Q: What does r2SCAN meta-GGA give for the fluorine–hydrogen complex (F(O)–H(i)) in ZrHfO4 (Pc, no. 7) (polar orthorhombic phase, Hf and Zr in alternate (001) planes, charge -2, at a 3-fold site of O, C1 symmetry, local vibrational mode: the 3rd highest of 3)?
A: The harmonic vibrational wavenumber is 857 cm-1 and the vibrational wavenumber in the harmonic approximation using a cell with 96 sites and a single k point is 863 cm-1.

Q: What does r2SCAN meta-GGA give for an interstitial boron atom (B(i)) in zinc-blende SiGe (F-43m, no. 216) (an ordered alloy, charge -1, Cs symmetry, local vibrational mode: the highest of 5 found about its light atoms) (remark: the defect has a further local mode, which wasn't calculated; may depend on the cell's size and k-points)?
A: The harmonic vibrational wavenumber is 682 cm-1, the harmonic LVM frequency for ¹⁰B instead of ¹¹B at the defect B site is 710 cm-1 and the ω_harm (²⁸Si → ³⁰Si at one Si 2.06 Å from defect B) is 680 cm-1.

Q: What does DFT (PBEsol) give for the band of the symmetric C-H stretch of CH3 bonded to N (2 modes per cell) at the reacting site after the step O-H* + SiMe3(NMe2) → O-SiMe2(NMe2)* + CH4 on amorphous SiO2 with 4.1 OH/nm² (1.5 nm² supercell) (remark: such values missed their lab check in r2SCAN+rVV10; one small patch, and a learned potential made the glass; the product may have lower forms)?
A: The harmonic freq. (intensity-weighted avg.) is 2930 cm-1.

Task: estimate the r2SCAN+rVV10 result for the band of the symmetric Si-H stretch of SiH3 bonded to Ge (2 modes per cell) at the reacting site after the step Si2H6(g) → SiH3* + SiH3* (at neighbouring atoms of two dimers in one row (bare Ge and bare Ge)) on Si(001)-2×1 with adsorbed H on all spectator sites (2.4 nm² supercell) (remark: the product may have lower forms).
Answer: harmonic freq. (intensity-weighted avg.) 2198 cm-1, ν_anh (Morse estimate) 2120 cm-1 and harmonic frequency with H replaced by D 1563 cm-1